r2SCAN meta-GGA predicts that an O atom (bonded to 2 In and 2 Ga; 3.96 Å from the defect) at interstitial H (charge +1; as a hydroxyl; nearest metals Ga at 2.4 Å, In at 2.5 Å, In at 2.7 Å, In at 2.9 Å and In at 3.0 Å) in InGaZnO4 in the amorphous state (remark: not checked against measurements; a learned potential made the glass; without the cell's charged background, about 0.2 eV higher per unit of positive charge; with the core hole its sign may differ) has an initial-state oxygen 1s core-electron binding energy minus its mean value in the film without defects of 0.18 eV and an initial-state ΔBE(O 1s) vs. the same atom without the defect of 0.03 eV.